PBEsol on HSE06 geometries gives Si(Zr)-Ge(Zr) in baddeleyite (ZrO2) (charge +1, spin 1/2, about C1 symmetry, nucleus: Zr with 7 O at 2.04 to 2.27 Å, 2.25 Å from the atom with the most spin) (remark: the isotropic part is numerically unsure by about 3 MHz; the isotropic part lacks core polarization) a ⁹¹Zr isotropic hyperfine coupling constant of 5.34 MHz.